Relaxed structures from a DFT study of MoO2(acac)2 adsorbed on Mo(110) precovered with 9.1 O per nm²

They can include metastable forms and reference structures, such as a clean host or a free molecule. Learned potentials proposed many of the starting structures, and made any amorphous part.

A slab (C10H14Mo101O22), relaxed in rev-vdW-DF2 with the first 50 atoms held:
147
Lattice="13.6343 0 0 -4.5448 12.8545 0 0 0 25" pbc="T T F"
Mo 0 0 6
Mo 2.727 0 6
Mo 5.454 0 6
Mo 8.181 0 6
Mo 10.907 0 6
Mo -0.909 2.571 6
Mo 1.818 2.571 6
Mo 4.545 2.571 6
Mo 7.272 2.571 6
Mo 9.998 2.571 6
Mo -1.818 5.142 6
Mo 0.909 5.142 6
Mo 3.636 5.142 6
Mo 6.363 5.142 6
Mo 9.089 5.142 6
Mo -2.727 7.713 6
Mo 0 7.713 6
Mo 2.727 7.713 6
Mo 5.454 7.713 6
Mo 8.181 7.713 6
Mo -3.636 10.284 6
Mo -0.909 10.284 6
Mo 1.818 10.284 6
Mo 4.545 10.284 6
Mo 7.272 10.284 6
Mo 0.909 1.286 8.226
Mo 3.636 1.286 8.226
Mo 6.363 1.286 8.226
Mo 9.089 1.286 8.226
Mo 11.816 1.286 8.226
Mo 0 3.856 8.226
Mo 2.727 3.856 8.226
Mo 5.454 3.856 8.226
Mo 8.181 3.856 8.226
Mo 10.907 3.856 8.226
Mo -0.909 6.427 8.226
Mo 1.818 6.427 8.226
Mo 4.545 6.427 8.226
Mo 7.272 6.427 8.226
Mo 9.999 6.427 8.226
Mo -1.818 8.998 8.226
Mo 0.909 8.998 8.226
Mo 3.636 8.998 8.226
Mo 6.363 8.998 8.226
Mo 9.089 8.998 8.226
Mo -2.727 11.569 8.226
Mo 0 11.569 8.226
Mo 2.727 11.569 8.226
Mo 5.454 11.569 8.226
Mo 8.181 11.569 8.226
Mo 10.92 0.016 10.449
Mo 1.784 2.55 10.444
Mo 12.693 2.587 10.423
Mo 3.548 5.112 10.443
Mo 6.29 5.134 10.442
Mo 8.161 7.724 10.449
Mo -3.577 10.284 10.438
Mo -0.875 10.326 10.448
Mo 1.855 10.318 10.443
Mo 2.724 0.017 10.46
Mo 5.453 0.024 10.464
Mo 8.2 0.015 10.455
Mo 4.525 2.561 10.452
Mo 7.252 2.573 10.466
Mo 9.971 2.583 10.461
Mo 9.014 5.146 10.469
Mo 0.819 5.165 10.488
Mo 11.737 5.156 10.462
Mo 2.682 7.74 10.47
Mo 5.409 7.716 10.478
Mo 10.88 7.734 10.456
Mo -0.049 7.755 10.453
Mo 4.577 10.269 10.52
Mo 7.302 10.259 10.451
Mo -4.524 12.839 10.457
Mo 6.873 6.346 12.646
Mo 8.28 11.56 12.563
Mo 9.048 1.336 12.712
Mo 11.819 1.315 12.657
Mo 0.796 1.36 12.665
Mo 6.318 1.38 12.707
Mo -0.113 3.916 12.674
Mo 2.553 3.908 12.654
Mo 5.298 3.864 12.711
Mo 8.03 3.884 12.737
Mo 10.793 3.856 12.735
Mo 4.144 6.327 12.66
Mo -1.331 6.449 12.668
Mo 9.622 6.417 12.667
Mo 1.512 6.575 12.655
Mo -1.439 9.08 12.676
Mo 9.405 9.061 12.664
Mo 1.147 9.231 12.665
Mo 5.534 11.64 12.669
Mo 0.031 11.735 12.657
Mo 2.808 11.688 12.674
Mo 3.519 1.423 12.77
Mo 6.706 8.992 12.799
Mo -2.594 11.633 12.767
Mo 3.962 8.914 12.87
O 5.347 7.577 13.713
O -2.71 7.767 13.678
O 0.052 7.763 13.664
O 8.1 7.771 13.674
O 1.261 4.906 13.821
O 7.734 2.237 13.93
O 10.524 2.196 13.9
O 4.992 2.259 13.933
O -1.434 4.809 13.893
O 3.914 4.779 13.902
O 6.668 4.799 13.928
O 9.432 4.809 13.922
O 2.587 9.967 13.855
O 5.423 10.027 13.877
O 1.43 12.536 13.874
O 4.23 12.521 13.898
O 7.059 12.53 13.899
O 9.612 10.747 13.963
O 1.084 1.365 14.687
C 3.118 0.012 14.755
C 2.492 1.394 14.783
H 4.209 0.062 14.914
Mo 8.949 12.529 14.86
C -1.955 11.883 15.675
H 2.468 3.288 15.819
H -0.063 10.832 15.849
C 2.893 2.282 15.943
O 7.893 11.126 15.936
H 3.982 2.372 16.017
O 12.602 1.032 16.082
O -3.154 11.943 16.116
H 5.713 9.54 16.214
H -1.53 9.852 16.204
H 10.48 2.755 16.283
C -1.065 10.845 16.295
C 6.809 11.311 16.616
C 11.464 0.929 16.691
H 2.489 1.854 16.878
C 6.271 12.566 16.925
C 6.147 10.054 17.087
C 10.883 2.224 17.162
H -0.98 11.062 17.373
H 6.898 9.38 17.523
H 5.329 12.592 17.471
H 11.674 2.856 17.59
H 5.352 10.254 17.815
H 10.077 2.076 17.889

A slab (C10H14Mo101O22), relaxed in rev-vdW-DF2 with the first 50 atoms held:
147
Lattice="13.6343 0 0 -4.5448 12.8545 0 0 0 25" pbc="T T F"
Mo 0 0 6
Mo 2.727 0 6
Mo 5.454 0 6
Mo 8.181 0 6
Mo 10.907 0 6
Mo -0.909 2.571 6
Mo 1.818 2.571 6
Mo 4.545 2.571 6
Mo 7.272 2.571 6
Mo 9.998 2.571 6
Mo -1.818 5.142 6
Mo 0.909 5.142 6
Mo 3.636 5.142 6
Mo 6.363 5.142 6
Mo 9.089 5.142 6
Mo -2.727 7.713 6
Mo 0 7.713 6
Mo 2.727 7.713 6
Mo 5.454 7.713 6
Mo 8.181 7.713 6
Mo -3.636 10.284 6
Mo -0.909 10.284 6
Mo 1.818 10.284 6
Mo 4.545 10.284 6
Mo 7.272 10.284 6
Mo 0.909 1.286 8.226
Mo 3.636 1.286 8.226
Mo 6.363 1.286 8.226
Mo 9.089 1.286 8.226
Mo 11.816 1.286 8.226
Mo 0 3.856 8.226
Mo 2.727 3.856 8.226
Mo 5.454 3.856 8.226
Mo 8.181 3.856 8.226
Mo 10.907 3.856 8.226
Mo -0.909 6.427 8.226
Mo 1.818 6.427 8.226
Mo 4.545 6.427 8.226
Mo 7.272 6.427 8.226
Mo 9.999 6.427 8.226
Mo -1.818 8.998 8.226
Mo 0.909 8.998 8.226
Mo 3.636 8.998 8.226
Mo 6.363 8.998 8.226
Mo 9.089 8.998 8.226
Mo -2.727 11.569 8.226
Mo 0 11.569 8.226
Mo 2.727 11.569 8.226
Mo 5.454 11.569 8.226
Mo 8.181 11.569 8.226
Mo 1.806 2.571 10.445
Mo 12.712 2.573 10.419
Mo 8.195 7.701 10.436
Mo -0.036 7.764 10.441
Mo 7.255 10.273 10.398
Mo 2.702 0.017 10.457
Mo 5.43 0.034 10.463
Mo 8.182 0.013 10.461
Mo 10.897 0.012 10.455
Mo 4.541 2.589 10.454
Mo 7.268 2.576 10.46
Mo 9.992 2.562 10.456
Mo 9.084 5.13 10.455
Mo 11.781 5.141 10.46
Mo 0.851 5.174 10.488
Mo 3.592 5.173 10.494
Mo 6.35 5.16 10.468
Mo 5.44 7.726 10.478
Mo 10.895 7.717 10.48
Mo 2.684 7.754 10.495
Mo -0.938 10.317 10.454
Mo 1.806 10.337 10.456
Mo 4.54 10.299 10.459
Mo 9.997 10.259 10.462
Mo 9.095 12.833 10.459
Mo 8.158 11.517 12.539
Mo 2.654 4.009 12.631
Mo 7.195 6.403 12.634
Mo 6.346 8.946 12.642
Mo 9.071 8.998 12.636
Mo 0.805 1.343 12.685
Mo 9.04 1.29 12.712
Mo 11.821 1.269 12.663
Mo 6.299 1.391 12.702
Mo 8.102 3.838 12.701
Mo 10.866 3.788 12.707
Mo -0.021 3.868 12.661
Mo 5.373 3.921 12.719
Mo -1.078 6.35 12.669
Mo 4.4 6.49 12.729
Mo 1.641 6.668 12.726
Mo -1.712 9.002 12.652
Mo 3.555 9.078 12.721
Mo 0.868 9.276 12.65
Mo 5.435 11.528 12.707
Mo 2.699 11.683 12.708
Mo -0.088 11.752 12.673
Mo 3.504 1.452 12.756
Mo 9.832 6.386 12.773
Mo -2.695 11.612 12.753
O -0.123 7.807 13.734
O 1.326 4.891 13.822
O 5.924 7.338 13.848
O 10.464 8.028 13.79
O 7.74 2.217 13.923
O 10.534 2.154 13.902
O 4.978 2.304 13.913
O -1.364 4.773 13.874
O 4.027 4.843 13.897
O 6.809 4.823 13.875
O 9.534 4.791 13.9
O 3.098 7.446 13.92
O 5.085 9.878 13.885
O 2.237 10.048 13.914
O 9.48 10.66 13.899
O 4.144 12.482 13.912
O 6.967 12.484 13.898
O 1.338 12.582 13.875
O 1.048 1.275 14.696
C -1.489 12.734 14.732
C 2.465 1.275 14.773
Mo 8.872 12.45 14.84
H -0.398 12.763 14.904
C -2.037 11.743 15.636
H 2.511 3.168 15.813
H -0.162 10.656 15.799
C 2.89 2.144 15.939
O 7.809 11.053 15.907
H 3.982 2.188 16.024
O 12.572 0.958 16.085
H -1.651 9.683 16.072
O -3.236 11.817 16.075
H 5.52 9.566 16.154
C -1.175 10.665 16.223
H 10.507 2.727 16.32
C 6.727 11.25 16.591
C 11.434 0.865 16.7
H 2.46 1.73 16.869
C 6.218 12.514 16.919
C 6.03 10.002 17.031
C 10.884 2.166 17.192
H -1.113 10.827 17.311
H 6.767 9.266 17.38
H 5.28 12.55 17.469
H 11.686 2.765 17.644
H 5.287 10.198 17.812
H 10.064 2.025 17.906

A slab (C10H14Mo101O22), relaxed in rev-vdW-DF2 with the first 50 atoms held:
147
Lattice="13.6343 0 0 -4.5448 12.8545 0 0 0 25" pbc="T T F"
Mo 0 0 6
Mo 2.727 0 6
Mo 5.454 0 6
Mo 8.181 0 6
Mo 10.907 0 6
Mo -0.909 2.571 6
Mo 1.818 2.571 6
Mo 4.545 2.571 6
Mo 7.272 2.571 6
Mo 9.998 2.571 6
Mo -1.818 5.142 6
Mo 0.909 5.142 6
Mo 3.636 5.142 6
Mo 6.363 5.142 6
Mo 9.089 5.142 6
Mo -2.727 7.713 6
Mo 0 7.713 6
Mo 2.727 7.713 6
Mo 5.454 7.713 6
Mo 8.181 7.713 6
Mo -3.636 10.284 6
Mo -0.909 10.284 6
Mo 1.818 10.284 6
Mo 4.545 10.284 6
Mo 7.272 10.284 6
Mo 0.909 1.286 8.226
Mo 3.636 1.286 8.226
Mo 6.363 1.286 8.226
Mo 9.089 1.286 8.226
Mo 11.816 1.286 8.226
Mo 0 3.856 8.226
Mo 2.727 3.856 8.226
Mo 5.454 3.856 8.226
Mo 8.181 3.856 8.226
Mo 10.907 3.856 8.226
Mo -0.909 6.427 8.226
Mo 1.818 6.427 8.226
Mo 4.545 6.427 8.226
Mo 7.272 6.427 8.226
Mo 9.999 6.427 8.226
Mo -1.818 8.998 8.226
Mo 0.909 8.998 8.226
Mo 3.636 8.998 8.226
Mo 6.363 8.998 8.226
Mo 9.089 8.998 8.226
Mo -2.727 11.569 8.226
Mo 0 11.569 8.226
Mo 2.727 11.569 8.226
Mo 5.454 11.569 8.226
Mo 8.181 11.569 8.226
Mo 1.789 2.572 10.45
Mo 4.528 2.571 10.448
Mo 12.697 2.589 10.427
Mo 6.318 5.127 10.436
Mo 8.191 7.7 10.419
Mo 7.289 10.245 10.446
Mo -3.596 10.277 10.445
Mo -0.902 10.335 10.446
Mo 2.711 0.026 10.459
Mo 5.445 0.03 10.467
Mo 8.197 0.009 10.462
Mo 10.906 0.007 10.466
Mo 7.258 2.563 10.46
Mo 9.98 2.57 10.466
Mo 9.036 5.131 10.465
Mo 0.823 5.185 10.502
Mo 3.571 5.153 10.482
Mo 11.747 5.157 10.472
Mo 5.44 7.721 10.474
Mo 10.881 7.73 10.458
Mo -0.054 7.768 10.466
Mo 2.68 7.751 10.491
Mo 1.837 10.331 10.451
Mo 4.559 10.293 10.46
Mo -4.534 12.839 10.46
Mo 6.481 8.926 12.609
Mo 8.228 11.536 12.558
Mo 9.041 1.29 12.712
Mo 11.821 1.289 12.667
Mo 0.791 1.367 12.673
Mo 6.307 1.374 12.713
Mo 8.055 3.843 12.727
Mo 10.822 3.827 12.745
Mo -0.079 3.933 12.674
Mo 5.319 3.867 12.7
Mo 2.59 3.967 12.654
Mo 6.978 6.301 12.664
Mo 4.345 6.421 12.656
Mo 9.655 6.366 12.674
Mo -1.289 6.453 12.685
Mo 1.535 6.663 12.716
Mo 3.689 9.023 12.74
Mo 9.286 9.023 12.656
Mo -1.561 9.088 12.668
Mo 0.987 9.316 12.661
Mo 5.492 11.539 12.708
Mo 2.75 11.677 12.71
Mo -0.034 11.763 12.674
Mo 3.5 1.45 12.762
Mo -2.661 11.619 12.758
O 0.005 7.783 13.693
O 7.936 7.808 13.687
O 10.865 7.758 13.687
O 1.291 4.913 13.835
O 7.738 2.208 13.933
O 10.525 2.167 13.9
O 4.978 2.272 13.93
O -1.415 4.81 13.896
O 3.981 4.831 13.868
O 6.704 4.785 13.932
O 9.464 4.775 13.927
O 3.127 7.399 13.874
O 5.225 9.828 13.871
O 2.368 10.037 13.924
O 4.2 12.473 13.914
O 7.014 12.497 13.905
O 1.382 12.559 13.89
O 9.542 10.703 13.953
O 1.067 1.328 14.688
C -1.451 12.817 14.741
C 2.478 1.347 14.777
H 4.183 0.007 14.912
Mo 8.913 12.498 14.857
C -1.986 11.83 15.659
H 2.479 3.243 15.811
H -0.099 10.768 15.828
C 2.885 2.229 15.94
O 7.853 11.114 15.948
H 3.976 2.3 16.022
O 12.59 1.015 16.078
O -3.184 11.896 16.099
H 5.499 9.672 16.188
H -1.572 9.793 16.172
H 10.504 2.775 16.294
C -1.103 10.784 16.271
C 6.763 11.313 16.615
C 11.453 0.928 16.693
H 2.467 1.809 16.872
C 6.242 12.575 16.925
C 6.061 10.066 17.052
C 10.896 2.231 17.17
H 6.795 9.303 17.343
H -1.02 10.992 17.351
H 5.299 12.614 17.467
H 11.698 2.845 17.603
H 10.086 2.094 17.895
H 5.357 10.253 17.872

A slab (C10H14Mo101O22), relaxed in rev-vdW-DF2 with the first 50 atoms held:
147
Lattice="13.6343 0 0 -4.5448 12.8545 0 0 0 25" pbc="T T F"
Mo 0 0 6
Mo 2.727 0 6
Mo 5.454 0 6
Mo 8.181 0 6
Mo 10.907 0 6
Mo -0.909 2.571 6
Mo 1.818 2.571 6
Mo 4.545 2.571 6
Mo 7.272 2.571 6
Mo 9.998 2.571 6
Mo -1.818 5.142 6
Mo 0.909 5.142 6
Mo 3.636 5.142 6
Mo 6.363 5.142 6
Mo 9.089 5.142 6
Mo -2.727 7.713 6
Mo 0 7.713 6
Mo 2.727 7.713 6
Mo 5.454 7.713 6
Mo 8.181 7.713 6
Mo -3.636 10.284 6
Mo -0.909 10.284 6
Mo 1.818 10.284 6
Mo 4.545 10.284 6
Mo 7.272 10.284 6
Mo 0.909 1.286 8.226
Mo 3.636 1.286 8.226
Mo 6.363 1.286 8.226
Mo 9.089 1.286 8.226
Mo 11.816 1.286 8.226
Mo 0 3.856 8.226
Mo 2.727 3.856 8.226
Mo 5.454 3.856 8.226
Mo 8.181 3.856 8.226
Mo 10.907 3.856 8.226
Mo -0.909 6.427 8.226
Mo 1.818 6.427 8.226
Mo 4.545 6.427 8.226
Mo 7.272 6.427 8.226
Mo 9.999 6.427 8.226
Mo -1.818 8.998 8.226
Mo 0.909 8.998 8.226
Mo 3.636 8.998 8.226
Mo 6.363 8.998 8.226
Mo 9.089 8.998 8.226
Mo -2.727 11.569 8.226
Mo 0 11.569 8.226
Mo 2.727 11.569 8.226
Mo 5.454 11.569 8.226
Mo 8.181 11.569 8.226
Mo 8.201 0.021 10.449
Mo 10.925 0.016 10.45
Mo 1.791 2.546 10.434
Mo 12.693 2.581 10.439
Mo 0.801 5.131 10.417
Mo 3.538 5.119 10.448
Mo -0.048 7.738 10.433
Mo -3.566 10.279 10.427
Mo -0.857 10.316 10.45
Mo 7.314 10.264 10.449
Mo 2.728 0.015 10.461
Mo 5.453 0.022 10.472
Mo 4.519 2.571 10.464
Mo 7.244 2.582 10.468
Mo 9.969 2.583 10.461
Mo 6.283 5.148 10.451
Mo 9.015 5.145 10.469
Mo 11.722 5.157 10.455
Mo 2.672 7.731 10.478
Mo 5.414 7.734 10.495
Mo 8.171 7.72 10.45
Mo 10.894 7.723 10.461
Mo 1.861 10.3 10.485
Mo 4.583 10.276 10.519
Mo -4.515 12.84 10.47
Mo -0.096 3.868 12.577
Mo 2.51 3.958 12.627
Mo 4.143 6.399 12.642
Mo 1.41 6.489 12.572
Mo 8.301 11.547 12.567
Mo 11.817 1.287 12.666
Mo 0.816 1.367 12.706
Mo 6.292 1.403 12.707
Mo 9.042 1.357 12.711
Mo 10.782 3.829 12.731
Mo 5.261 3.915 12.723
Mo 8.015 3.889 12.737
Mo -1.26 6.367 12.695
Mo 6.887 6.366 12.657
Mo 9.638 6.401 12.665
Mo 9.453 9.049 12.659
Mo -1.374 9.053 12.655
Mo 0.043 11.716 12.659
Mo 2.821 11.725 12.684
Mo 5.55 11.655 12.671
Mo 3.502 1.421 12.76
Mo 6.76 9.004 12.784
Mo 1.317 9.152 12.797
Mo -2.565 11.616 12.767
Mo 4.068 9.023 12.963
O 0.037 7.761 13.639
O 2.751 7.59 13.701
O 5.449 7.585 13.728
O -2.67 7.751 13.651
O 8.155 7.755 13.676
O 7.714 2.246 13.929
O 10.524 2.174 13.91
O 4.955 2.293 13.92
O -1.379 4.716 13.878
O 3.812 4.806 13.893
O 6.652 4.812 13.934
O 9.435 4.794 13.92
O 2.66 10.121 13.923
O 5.507 10.067 13.927
O 7.07 12.509 13.906
O 1.433 12.572 13.868
O 4.248 12.551 13.899
O 9.645 10.721 13.95
O 1.079 1.299 14.726
C 2.491 1.316 14.791
C -1.435 12.789 14.771
Mo 8.95 12.469 14.88
H -0.342 12.836 14.912
C -1.961 11.805 15.69
H 2.517 3.232 15.792
C 2.911 2.215 15.936
H -0.074 10.745 15.851
O 7.894 11.029 15.907
H 4.001 2.279 16.016
O 12.584 0.929 16.131
H -1.548 9.754 16.141
O -3.159 11.871 16.137
H 10.457 2.642 16.307
H 6.265 9.129 16.272
C -1.084 10.742 16.281
C 6.785 11.189 16.549
C 11.424 0.804 16.695
H 2.488 1.815 16.875
C 6.224 12.434 16.862
C 6.14 9.921 17.021
C 10.822 2.082 17.185
H 5.074 10.068 17.234
H -1.017 10.913 17.368
H 5.258 12.441 17.364
H 11.592 2.698 17.669
H 9.984 1.91 17.869
H 6.64 9.588 17.946
